Calculated properties

crystal; system; method; force pulling the As back (at 15.84 fs) [eV/Å]; force pulling the As back (at 32.37 fs) [eV/Å]; force pulling the As back (at 48.48 fs) [eV/Å]; force pulling the As back (at 65.7 fs) [eV/Å]; force pulling the As back (at 86.68 fs) [eV/Å]; force pulling the As back (at 112.17 fs) [eV/Å]
bare GaAs(110) surface; recoil ejection of As from the surface, 10.06 eV recoil of the topmost As atom (3 As-Ga bonds to the surface) at 50° to the outward normal, random open azimuth, 1.35 nm² supercell, 0 K, one trajectory; r2SCAN molecular dynamics; -0.12; 0.98; 1.19; 1.41; 1.24; 0.96